Within ωB97M-V//PBE0-D3(BJ), the gas-phase reaction AlMe2(OiPr) → AlMe2(OH) + propene (remark: not checked against measurements) is found to have a ΔH_298K for the reaction of 57.5 kJ mol⁻¹, a reaction free energy at 298 K and 1 bar of 5 kJ mol⁻¹, a reaction free energy at 500 K and 1 bar of -33 kJ mol⁻¹ and a reaction free energy at 700 K and 1 bar of -72 kJ mol⁻¹.
the formation of IrH2(acac)(cod) from Ir(acac)(cod) and H2 by gas-phase oxidative addition (acac: acetylacetonate, cod: 1,5-cyclooctadiene) was studied in PBE0-D3(BJ)//ωB97X-D3(BJ) (remark: the same calculation in ωB97M-V missed its lab check on transition metals' reaction enthalpies), where its 298 K reaction enthalpy equals 0.2 kJ mol⁻¹.
Within PW6B95-D3(BJ)//ωB97X-D3(BJ), the gas-phase reaction MoO2Br2 + CH3OH → MoO2(CH3O)Br + HBr (remark: the same calculation in ωB97M-V missed its lab check on transition metals' reaction enthalpies) is found to have a 298 K reaction enthalpy of 12.0 kJ mol⁻¹.
Within RPBE//PBE0-D3(BJ), the gas-phase reaction AlH(CH3)Br → AlH(CH3) + Br (remark: not checked against measurements) is found to have a ΔH_298K of reaction of 400.7 kJ mol⁻¹.
the gas-phase reaction PtMe2(cod) + NH3 → PtMe(NH2)(cod) + CH4 (cod: 1,5-cyclooctadiene) was studied in ωB97M-V//PBE0-D3(BJ) (remark: not checked against measurements), where its ΔH_298K for the reaction equals -13.1 kJ mol⁻¹, its reaction free energy at 298 K and 1 bar equals -10 kJ mol⁻¹, its reaction free energy at 500 K and 1 bar equals -9 kJ mol⁻¹ and its reaction free energy at 700 K and 1 bar equals -7 kJ mol⁻¹.
the gas-phase reaction TaF5 + SiH4 → TaHF4 + SiH3F was studied in PBE0-D3(BJ) (remark: not checked against measurements), where its ΔH_298K for the reaction equals 52.4 kJ mol⁻¹ and its entropy change of the reaction at 298 K and 1 bar equals 24 J/(mol K).
Within RPBE//PBE0-D3(BJ), the gas-phase reaction TaH3Cp2 → TaH3Cp + Cp (remark: not checked against measurements) is found to have a ΔH_298K of reaction of 378.6 kJ mol⁻¹.
Within r2SCAN-D4//PBE0-D3(BJ), the gas-phase reaction Al(CH3)2Cl → Al(CH3) + CH3Cl (remark: not checked against measurements) is found to have a ΔH_298K of reaction of 370.2 kJ mol⁻¹.
the gas-phase reaction Si(CH3)3(OC(CF3)(CHC(CF3)(O))) → Hhfac + Si(CH2)(CH3)2 (Hhfac: hexafluoroacetylacetone (enol)) was studied in PBE0-D3(BJ) (remark: not checked against measurements), where its ΔH_298K of reaction equals 286.8 kJ mol⁻¹ and its ΔrS(298 K, 1 bar) equals 171 J/(mol K).
Within r2SCAN+rVV10//PBE0-D3(BJ), the gas-phase reaction Zn(C2H5)I → Zn(C2H5) + I (remark: not checked against measurements) is found to have a ΔH_298K of reaction of 328.2 kJ mol⁻¹.
the gas-phase reaction AlH2(iPr-amd) → AlH(iPr-amd) + H (iPr-amd: N,N'-diisopropylacetamidinate) was studied in optB88-vdW//PBE0-D3(BJ) (remark: not checked against measurements), where its ΔH_298K of reaction equals 357.1 kJ mol⁻¹.
Within ωB97M-V//PBE0-D3(BJ), the gas-phase reaction WCl3 → WCl2 + Cl (remark: a ground state's spin is unsure) is found to have a ΔH_298K of reaction of 429.6 kJ mol⁻¹.